Computed values

DFT-HSE06 gives the complex formed by carbon incorporated on the aluminum sublattice and gallium incorporated on the aluminum sublattice in alpha-alumina (R3̄c, #167) (charge +2, spin 1/2, about C1 symmetry, nucleus: O with 3 Al at 1.86 to 2.02 Å, with the most spin) an a_iso(¹⁷O) of -51.2 MHz, an anisotropic ¹⁷O hyperfine coupling constant b (A∥ = a + 2b) of -118 MHz, a C_Q(¹⁷O) of -12.3 MHz, an asymmetry parameter η of 0.26, a N↑ − N↓ in the atom's Voronoi cell of 0.758 electrons and a spin-up minus spin-down s occupation in the atom's PAW sphere of 0.012 electrons.
PBEsol on HSE06 geometries predicts that the complex formed by strontium incorporated on the hafnium sublattice and interstitial copper in monoclinic hafnium oxide (charge 0, spin 1/2, about C1 symmetry, nucleus: O with 1 Cu at 1.93 Å and 3 Hf at 2.12 to 2.21 Å, 1.93 Å from the atom with the most spin) has an a_iso(¹⁷O) of -34.8 MHz, an anisotropic ¹⁷O hyperfine coupling constant b (A∥ = a + 2b) of -18.8 MHz and a N↑ − N↓ in the atom's Voronoi cell of 0.113 electrons.
DD-PBE0 on HSE06 geometries gives the complex formed by niobium incorporated on the zirconium sublattice and the oxygen vacancy in monoclinic zirconia (charge -2, spin 1/2, on the O site with 4 Zr at a mean 2.21 Å, about C1 symmetry, nucleus: O with 3 Zr at 2.04 to 2.17 Å, 3.55 Å from the atom with the most spin) an a_iso(¹⁷O) of -6.89 MHz, an anisotropic ¹⁷O hyperfine coupling constant b (A∥ = a + 2b) of -2.88 MHz and a N↑ − N↓ in the atom's Voronoi cell of 0.027 electrons.